First-principles data

## Zr4Ta4Al3Ga (Amm2)
r2SCAN results
formation energy: -0.35 eV per atom

## In5N2P2As (No. 160)
TM results
remark: doubtful: it includes the strain energy of another functional's geometry
formation energy: 0.08 eV per atom

## BeCd2ZnTe4 (No. 82)
r2SCAN+D3(BJ) results
remark: doubtful: it includes the strain energy of another functional's geometry
formation energy: -0.49 eV per atom

## Cu2Si (No. 225)
LDA results
formation energy: 0.04 eV per atom

## ZrCu2Ga (No. 225)
r2SCAN results
formation energy: -0.33 eV per atom

## CuGaSe2 (No. 156)
rev-vdW-DF2 results
formation energy: -0.36 eV per atom
experimental value: CuGaSe2 (I-42d): formation enthalpy = -316.6 kJ/mol

## BaZnAg3 (No. 107)
HSE06 results
formation energy: -0.18 eV per atom

## Sr6SnPbNF (No. 216)
SevenNet-0+D3(BJ) (machine-learned potential) results
formation energy: -1.21 eV per atom

## Al6GaN3As4 (No. 160)
GAM results
formation energy: 0.26 eV per atom

## Ti4Bi2SbAs5 (No. 6)
BEEF-vdW results
formation energy: -0.34 eV per atom

## Na2POF5 (No. 44)
MS1 results
formation energy: -2.53 eV per atom

## CaP4 (No. 14)
r2SCAN results
formation energy: -0.60 eV per atom